{"formula": "K2BaGe2Te2O12", "sg": "P-3, #147", "xc": "DFT-r2SCAN", "electric field gradient Vzz at the K site [10²¹ V/m²]": -6.42, "potassium quadrupole asymmetry parameter": 0.00, "³⁹K quadrupole resonance frequency ν_NQR [MHz]": 4.68, "magnitude of e²qQ/h for ³⁹K [MHz]": 9.37}